Computed values

When BeSiSb<sub>2</sub> [I-42d, no. 122] is calculated with perturbation theory (r²SCAN), the ε<sub>∞</sub> used in AMSET is 12.1.
When CrTaO4 [C2/m] is calculated with r²SCAN+U, the E<sub>f</sub> is -2.9 eV per atom.
When rock-salt BaO [Fm-3m] is calculated with PBE0, the mean atomic volume is 21 Å³/atom.
We ran HSE06, of the electrons alone, at long wavelengths on pyrochlore Sn<sub>2</sub>Bi<sub>2</sub>O<sub>7</sub> and found that its double refraction is 0.000 and its optical refractive index is 2.256.
We ran DFT (PBEsol) on AlNb<sub>4</sub>C<sub>2</sub> [P6<sub>3</sub>/mmc, no. 194] and found that its bulk modulus B<sub>0</sub> is 207 GPa.
When Na2Ti2As2O [I4/mmm] is calculated with DFT (r2SCAN), the calculated density is 4.06 g/cm³, the energy relative to competing phases is -37 meV atom⁻¹ and the cohesive energy is 4.31 eV per atom.
We ran r²SCAN+rVV10 on NaAs [P2<sub>1</sub>2<sub>1</sub>2<sub>1</sub>, no. 19] and found that its calculated density is 3.44 g/cm³, its energy relative to competing phases is 6 meV atom⁻¹ and its cohesive energy is 2.60 eV per atom.
When Ni<sub>7</sub>Tc [Fm-3m, no. 225] is calculated with DFT (r2SCAN), the bulk modulus B<sub>0</sub> is 212 GPa.
When Ni2Mn3O8 [R-3m] is calculated with r²SCAN+U, the E<sub>f</sub> is -1.6 eV per atom.
When stannite-type SnHgCu<sub>2</sub>Te<sub>4</sub> is calculated with DFT (PBEsol), the total magnetic moment per atom is 0.0 μ_B/atom.
When TaTiGaO<sub>6</sub> [P4<sub>2</sub>nm, no. 102] is calculated with r²SCANh, the E<sub>f</sub> is -2.9 eV per atom.
We ran Boltzmann equation in r²SCAN+rVV10 on GeSiTe<sub>3</sub> [P-31m, no. 162] and found that its fractional contribution of intermode tunnelling to κ<sub>ph</sub> at T = 300 K from the phonon Boltzmann equation in r2SCAN is 5.23 % and its mean fractional phonon linewidth ⟨Γ/ω⟩ at T = 300 K from vdW-corrected r²SCAN is 2.0 %.
When GaCdGd [P-62m, no. 189] is calculated with DFT (r2SCAN), the calculated density is 8.36 g/cm³, the energy relative to competing phases is -15 meV atom⁻¹, the cohesive energy is 3.22 eV per atom and the electronic density of states at the Fermi level N(E<sub>F</sub>) is 0.12 per eV per atom.
We ran DFT (r2SCAN) on VCrB2 [Amm2] and found that its mean atomic volume is 9 Å³/atom.
We ran DFT (r2SCAN) on an AlBaGe(10-12) slab [P-6m2, no. 187] and found that its surface energy is 0.8 J/m².
When InOsNd<sub>4</sub> [F-43m, no. 216] is calculated with DFT (r2SCAN), the mean atomic volume is 29 Å³/atom.